Task: estimate the DFT-LDA result for ZrWSi₄ (#22).
Answer: calculated energy band gap 0.00 eV

Q: What does PW91 give for KLiH₂Te₂ (#6) (uniaxial [001] strain of +1.6%)?
A: The calculated energy band gap is 2.31 eV.

Q: What does rSCAN give for Cd₃P₂ (#224)?
A: The calculated energy band gap is 0.00 eV.
Experiment gives Cd3P2 (tetragonal, P42/nmc) a band gap of 0.5 eV (approximate value).

Task: estimate the revTPSS result for Pb₂ZrRuO₆ (#225) (at 8 GPa).
Answer: calculated energy band gap 0.00 eV

Q: What does r2SCAN meta-GGA give for HfWN2 (P4/mmm)?
A: The calculated energy band gap is 0.00 eV.

Task: estimate the DFT-LDA result for 2H-WS2 (P63/mmc).
Answer: calculated energy band gap 0.84 eV
When it is measured, the band gap is 1.35 eV (2H, single crystal, 300 K, indirect, optical absorption).

Task: estimate the DFT-LDA result for MgS (#186) ((0001) in-plane biaxial strain of +1.5%).
Answer: calculated energy band gap 2.84 eV

Task: estimate the HSE06@PBE result for an atomically thin sheet of BiSbSe₃.
Answer: calculated energy band gap 1.12 eV

Q: What does DFT (PBEsol) give for HfZrTi4N6 (C2/m) (+2.4% uniaxial strain along [001], other dimensions held)?
A: The calculated energy band gap is 0.00 eV.

Task: estimate the r2SCAN meta-GGA result for LaYCO (#160).
Answer: calculated energy band gap 0.20 eV

Task: estimate the DFT-LDA result for GaAl₃As₄ (#9).
Answer: calculated energy band gap 1.25 eV
Experiment gives Ga0.25Al0.75As (alloy, F-43m) a band gap of 2.0 eV (300 K, indirect, Schottky barrier photoresponse).

Q: What does DFT (PBE) give for LiCdPO₄ (#82) ((110) in-plane biaxial strain of -1.6%)?
A: The calculated energy band gap is 3.18 eV.